## Co3Ni4Pt [Pmmm]
r2SCAN results
shear modulus G: 101 GPa
Young modulus: 263 GPa

## orthorhombic SrCu2O3 [Cmmm, No. 65]
r2SCAN results
mass density: 5.51 g/cc
E_coh: 4.56 eV/atom

## tetragonal K2Cu2TiTe4 [P42/mcm, No. 132]
HSE06 results
calculated E_g: 1.45 eV

## BaCu2O3 [I41/amd]
HSE06 results
highest magnetic moment on any atom: 0.68 μB
volume magnetization μ_0M: 0.00 T
energy by which FM order is favored over the best competing order: -17 meV per magnetic atom

## orthorhombic Ga5Ge2 [Aem2, No. 39], NM calculation
r2SCAN results
cell volume per atom: 23.9 Å³/atom

## trigonal In2RuO5 [P-3m1, No. 164]
r2SCAN results
remark: the magnetic order is undecided
highest magnetic moment on any atom: 1.03 μB
volume magnetization μ_0M: 0.00 T

## tetragonal Ta2O6(NO) [P4mm, No. 99]
r2SCAN+rVV10 results
net magnetization: 0.10 μB/atom

## rhombohedral TiMo4Mn3 [R-3m, No. 166]
r2SCAN results
net magnetization: 0.46 μB/atom